## rhombohedral Al4C3, under an applied pressure of 5 GPa
PET-OMAD-S (machine-learned potential) results
bulk modulus: 179 GPa
lab value: Al4C3 (R-3m) at ambient pressure: bulk modulus 233 GPa

## YSc3Sb4 (Pm-3m)
PET-OMAD-S (machine-learned potential) results
bulk modulus: 69 GPa